Calculated properties

Formula & System & Theory & Remark & Result \\
\hline
HfO$_{2}$ (polar orthorhombic Pca2₁) doped with Ba on 3.12% of the cation sublattice and charge-balanced by vacancies on 1.56% of O sites & (001) film, +1% biaxial strain, one Hf$_{31}$BaO$_{63}$ SQS & r²SCAN+rVV10 & - & effective coordination number of barium 7.0; average first-shell bond length of Ba 2.600 Å; effective coordination number of hafnium 6.6; average first-shell bond length of Hf 2.135 Å; effective coordination number of oxygen 3.3; average first-shell bond length of O 2.135 Å \\
t-phase ZrO$_{2}$ (P42/nmc) with 3.12% Ba (cation-site basis) and 1.56% compensating O vacancies (O-site basis) & film constrained in plane to the (111) net of the polar phase, biaxially strained by +2%, own lowest-energy orientation, alloy modeled by one Zr$_{31}$BaO$_{63}$ SQS & r²SCAN+rVV10 & the tetragonal cell is distorted, and is tetragonal only on average & effective coordination number of barium 8.0; average first-shell bond length of Ba 2.628 Å; effective coordination number of zirconium 6.5; average first-shell bond length of Zr 2.153 Å; effective coordination number of oxygen 3.3; average first-shell bond length of O 2.156 Å \\